Computed values

Calculations on aqueous [WO2F2(OH)2]²⁻ (distorted octahedral, singlet) with B3LYP-D4/C-PCM with no outer waters yield a tungsten–fluorine bond length of 2.077 Å, a bond length R(W–O<sub>oxo</sub>) of 1.761 Å and a d(W–OH) of 1.991 Å.